{"formula": "BaSrCoPdN", "sg": "Imma", "xc": "SevenNet-0 (machine-learned potential)", "K_0 [GPa]": 58}
{"formula": "tetragonal MgNiO2", "sg": "I41/amd", "case": "+2% biaxial strain in the (001) plane, other dimensions held", "xc": "OFR2", "remark": "not the ground state", "calculated electronic band gap [eV]": 0.40}
{"formula": "monoclinic ordered Rb0.5Cs0.25K0.25AgS", "sg": "C2/m", "case": "+2% biaxial strain in the (100) plane, other dimensions held", "xc": "CHGNet 0.3.0 (machine-learned potential)", "lowest zone-centre optic mode frequency (negative when imaginary) [1/cm]": 27.80}
{"formula": "tetragonal CaNiAgSi2", "sg": "I-4m2", "case": "on the lattice of CaNiCuSi2", "xc": "HSE12s", "DOS within ~0.2 eV of E_F [states/eV per atom]": 0.344}
{"formula": "tetragonal Ti2IrRhSb2", "sg": "P-4m2", "xc": "DFT (r2SCAN)", "mass per unit volume [g/cm3]": 9.172, "mean nearest-neighbor separation [Å]": 2.642, "mean Rh–neighbor distance (8 nearest neighbors) [Å]": 2.648, "mean Ir–neighbor distance (8 nearest neighbors) [Å]": 2.655}
{"formula": "1T-MoTe2", "sg": "P-3m1", "xc": "rVV10", "lowest zone-centre optic mode frequency (negative when imaginary) [1/cm]": 106.8}
{"formula": "monoclinic ordered LaGaTe0.5Se1.5", "sg": "Pm", "xc": "r2SCAN+SOC", "ΔH_f [eV atom⁻¹]": -1.51}
{"formula": "tetragonal Na2LiSbSe4", "sg": "I-4", "xc": "DFT (PBEsol)", "remark": "doubtful: it relaxed to a cell whose proportions differ from the given one's by over 8%", "ΔH_f [eV atom⁻¹]": -0.70}
{"formula": "Cu2SnS3", "sg": "Cc", "case": "at 6 GPa", "xc": "DFT (r2SCAN)", "lowest zone-centre optic mode frequency (negative when imaginary) [1/cm]": 49.88}
{"formula": "triclinic Mg6S2Te3Se", "sg": "P1", "xc": "SevenNet-l3i5+D3(BJ) (machine-learned potential)", "lowest zone-centre optic mode frequency (negative when imaginary) [1/cm]": 40.00}
{"formula": "trigonal ordered Cd0.5Zn0.5S0.875Se0.125", "sg": "P3m1", "xc": "DD-RSH-CAM", "calculated E_g^dir [eV]": 2.285}
{"formula": "rhombohedral ordered Zr0.5Ti0.5NiGe", "sg": "R3m", "xc": "DFT (PBEsol)", "average volume per atom [Å^3/atom]": 15.5}
{"formula": "monoclinic InAl2Se3", "sg": "C2/m", "xc": "r2SCAN+D4", "electron effective mass m* [m_e]": 0.32}
{"formula": "trigonal Mo3HfS7Te", "sg": "P3m1", "xc": "rVV10", "DOS within ~0.4 eV of E_F [states/eV per atom]": 0.167, "Hill-averaged shear modulus G_H [GPa]": 26.93, "Young's modulus E in the Hill approximation [GPa]": 69.02, "C11 [GPa]": 165.4, "C12 [GPa]": 59.13, "C13 [GPa]": 11.95}
{"formula": "tetragonal LiCuIn2Se4", "sg": "I-42m", "xc": "DFT (PBEsol)", "Hill-averaged shear modulus G_H [GPa]": 18.12, "Young's modulus E in the Hill approximation [GPa]": 48.15, "C11 [GPa]": 62.80, "C12 [GPa]": 40.78, "C13 [GPa]": 38.94, "C33 [GPa]": 58.14}
{"formula": "tetragonal GeSi6C7", "sg": "I-4m2", "xc": "DFT (PBEsol)", "K_0 [GPa]": 217}